DFT results

Crystal & Symmetry & Theory & Remark & net magnetization [μB/atom] \\
\hline
Al$_{3}$ErSrSiO$_{3}$N$_{4}$ & P6$_{3}$mc & r2SCAN & 4f moments left out & 0.00 \\
Ba-Pd-Cu compound Ba$_{3}$Pd$_{2}$Cu$_{2}$ & R$\bar{3}$m & r²SCAN+rVV10 & - & 0.00 \\
potassium zinc gallium phosphide (KZnGa$_{3}$P$_{4}$) & P3m1 & r2SCAN & - & 0.00 \\
rock salt scandium bismuthide & Fm$\bar{3}$m & r2SCAN & - & 0.00 \\
neodymium nickel antimonide (NdNiSb$_{2}$) & P4/nmm & r2SCAN & 4f moments left out & 0.00 \\
Co$_{2}$As (dicobalt arsenide) & Amm2 & r2SCAN & - & 0.00 \\
zircon-type ScPO4 & I41/amd & HSE06 & - & 0.00 \\
Sn5PoTe4 & I4/m & r²SCAN+rVV10 & - & 0.00 \\
calcium zirconium titanium nitride (Ca$_{7}$ZrTi$_{8}$N$_{16}$) & P4mm & r2SCAN & - & 0.00 \\
NbW3 & R-3m & r2SCAN & - & 0.00 \\
Ca4CoHf5Ti5TaO28 & P1 & r²SCAN+rVV10 & the magnetic order is undecided & 0.09 \\
BiO$_{6}$SbSn & P312 & r2SCAN & - & 0.00 \\
CdInPSe & R3m & r2SCAN & - & 0.00 \\
rock salt dysprosium bismuthide & - & r2SCAN & 4f moments left out & 0.00 \\
LuAlO3 & P63/mmc & r2SCAN & - & 0.00 \\
indium telluride (In$_{4}$Te$_{5}$) & P$\bar{3}$m1 & r²SCAN+rVV10 & - & 0.00 \\
MnCuAs (copper manganese arsenide) & Pnma & r2SCAN & - & 0.00 \\
BrClCsInO$_{4}$W & P$\bar{1}$ & HSE06 & - & 0.00 \\
CuAl$_{2}$O$_{4}$ (copper aluminate) & I4$_{1}$/amd & r²SCAN+U & - & 0.00 \\
holmium nitride (Ho$_{3}$N$_{2}$) & P$\bar{3}$m1 & r²SCAN+D4 & 4f moments left out & 0.00 \\
zirconium zinc oxide (Zr$_{2}$ZnO) & P6$_{3}$/mmc & r2SCAN & - & 0.00 \\
Na2TaWO6 & R-3 & r2SCAN & - & 0.00 \\
scandium zirconium nitride (Sc$_{6}$ZrN$_{7}$) & I4/mmm & r2SCAN & - & 0.00 \\
yttrium tantalum molybdenum oxide (Y$_{5}$TaMo$_{2}$O$_{16}$) & P2/c & r2SCAN & - & 0.00 \\
Ge$_{2}$N$_{8}$Ti$_{5}$ & R$\bar{3}$m & r2SCAN & - & 0.00 \\
yttrium aluminum nitride (YAl$_{7}$N$_{8}$) & Cm & r2SCAN & - & 0.00 \\
GeP$_{2}$Pt & Pbcn & r²SCANh & - & 0.00 \\
C$_{3}$Hf$_{2}$Mg$_{2}$N$_{8}$ & R$\bar{3}$m & r2SCAN & - & 0.00 \\
Ta3Se2 & I4/mmm & r²SCAN+rVV10 & - & 0.00 \\
CuPS & Pnma & r²SCAN+rVV10 & - & 0.00 \\
B$_{3}$BeO$_{2}$Sc$_{4}$ & P$\bar{6}$m2 & r2SCAN & - & 0.00 \\
yttrium rhodium oxide (Y$_{3}$RhO) & Cmcm & r2SCAN & the magnetic order is undecided & 0.06 \\